DFT results

With r2SCAN with HSE06 band edges, we obtain for the v(O) defect in monoclinic LuNbO4 (lutetium orthoniobate) [P2/c] (4g site at (0.26, 0.44, 0.98)) (remark: further charges may be stable) a (2+/1+) thermodynamic transition level above the valence band edge of 3.56 eV, a (2+/1+) thermodynamic transition level below the conduction band edge of 1.41 eV, a (1+/0) thermodynamic transition level above the valence band edge of 3.65 eV and a (1+/0) thermodynamic transition level below the conduction band edge of 1.32 eV.
With HSE06 hybrid DFT, we obtain for the La(Ca) defect in orthorhombic Ca2SnO4 (dicalcium stannate) [Pbam] a (1+/0) thermodynamic transition level above the valence band edge of 4.50 eV and a (1+/0) thermodynamic transition level below the conduction band edge of 0.04 eV.